DFT results

CH3CH(CH3)NC(CH2)NC(CH2)CH3* → CH3C(CH2)NC(CH2)NC(CH3)CH3* + H* on Al/Cu-terminated η2-CuAl(001) (axes b < c < a) by RPBE//rev-vdW-DF2 (remark: not checked against measurements) -> reaction energy (each species adsorbed separately) 0.74 eV
the reaction Al(CH3CH(CH2)CH3)3Cl* → Al(CH3CH(CH2)CH3)3* + Cl* on Al-terminated RuAl(100) by rev-vdW-DF2 (remark: this method puts whole depositions too far uphill) -> reaction energy (each species adsorbed separately) -0.09 eV
α-cristobalite SiO2(101) with 4.9 single Si-OH groups per nm², etch step (*NH)(*O)2SiF + HF(g) + NH3(g) → (*O)2SiF2···*NH2 + NH3(g) (HF adding across the Si-N back bond, with NH3 as the proton's relay; NH in place of one of the site's O neighbours), 1.63 nm² cell by RPBE//r²SCAN+rVV10 (remark: not checked against measurements) -> reaction energy (from the separated reactants to the separated products) 0.01 eV, reaction energy (from the separated reactants to the adsorbed products, before desorption) -0.21 eV, desorption energy of the gaseous product 0.22 eV
bare cubic TaN(100), distorted, etch step *NH2 + *NH → *N + NH3(g) (NH3 forming from NH2 and a neighbouring NH; once the site has reacted with 3 HCl), 1.54 nm² cell by r²SCAN+rVV10 (remark: not checked against measurements; other bonds change too; the ideal slab's distortion is peculiar to this cell; the initial surface may have a lower form; the reference surface relaxed to a lower form) -> reaction energy (to the separated products) 1.70 eV, reaction energy (to the adsorbed products, before desorption) -0.35 eV
splitting of surface-bound SiH2I2 into adsorbed SiHI2 and one hydrogen adatom on the silicon-terminated (111) face of C54-structure TiSi2 precovered with 8.8 extra silicon atoms per square nanometer, 1.36 nm² cell by rev-vdW-DF2 (remark: not checked against measurements) -> reaction energy (each species adsorbed separately) -0.64 eV
elementary step Si2H6(ads) + F(ads) → SiH3SiH2(ads) + HF(ads) on Si-terminated ZrSi2(021) with axes c < a < b by r²SCAN+rVV10//rev-vdW-DF2 (remark: not checked against measurements; a pose with a barely broken bond is lower) -> reaction energy (each species adsorbed separately) 0.22 eV
β-phase Si3N4(0001) at coverages of 6.0 NH2 nm⁻² and 6.0 NH nm⁻², reaction N-Zr(NMe2)3* + NH3 + NH3 → N-Zr(NH2)(NMe2)2* + HNMe2 + NH3 (co-reactant's ligand exchange; following N-H* + Zr(NMe2)4 → N-Zr(NMe2)3* + HNMe2; the grafted Zr is bonded to one NH and one NH2 of the surface), 1.50 nm² cell by rev-vdW-DF2//r²SCAN+rVV10 (remark: not checked against measurements) -> reaction energy (from the separated reactants to the separated products) 0.21 eV, reaction energy (from the separated reactants to the separated products, at the best site found) -0.02 eV, reaction energy (from the separated reactants to the adsorbed products, before desorption) -0.61 eV, desorption energy of both gaseous products 0.82 eV
surface reaction Hf(NH3)Cl4_ads → HfCl4_ads + NH3_ads at the Hf/N-terminated (100) surface of HfN by optB88-vdW//rev-vdW-DF2 (remark: this method puts whole depositions too far uphill) -> reaction energy (each species adsorbed separately) 0.10 eV